DFT results

## amorphous 40.7In2O3·40SnO2·7.4Ga2O3·11.9ZnO
r²SCAN+rVV10 results
remark: a learned potential made the glass
density: 6.533 g/cc
elastic modulus: 112 GPa
cation coordination number (mean): 5.48
average distance between bonded atoms: 2.099 Å
formation energy: -1.78 eV/atom

## a-(Al2O3)0.62(Lu2O3)0.38
r²SCAN with HSE06's shift results
remark: a learned potential made the glass
calculated Tauc gap energy ET: 5.46 eV
refractive index (633 nm): 1.791

## amorphous 64.9Y2O3·24.6HfO2·10.5Al2O3
r²SCAN with HSE06's shift results
remark: a learned potential made the glass
calculated Tauc gap energy ET: 5.50 eV
refractive index (633 nm): 1.973

## amorphous Al51Lu41Hf8 oxide
r²SCAN+rVV10 results
remark: a learned potential made the glass
density: 6.479 g/cc
elastic modulus: 129 GPa
cation coordination number (mean): 5.28
average distance between bonded atoms: 2.037 Å
formation energy: -3.49 eV/atom

## amorphous 31.6In2O3·18.8Ga2O3·31.6SnO2·18ZnO
r²SCAN with HSE06's shift results
remark: a learned potential made the glass
refractive index (633 nm): 2.052

## amorphous 69TiO2·13HfO2·13SiO2·5SrO
r²SCAN+rVV10 results
remark: a learned potential made the glass
density: 4.509 g/cc
elastic modulus: 110 GPa
cation coordination number (mean): 5.58
average distance between bonded atoms: 1.983 Å
formation energy: -3.31 eV/atom

## amorphous 42.3In2O3·20.3Al2O3·21.1ZrO2·16.3WO3
r²SCAN results
remark: a learned potential made the glass
static relative permittivity: 14.5

## a-Ge21As13Se66
r²SCAN with HSE06's shift results
remark: a learned potential made the glass; this method failed a lab check: Tauc gap, between like materials
calculated Tauc gap energy ET: 1.71 eV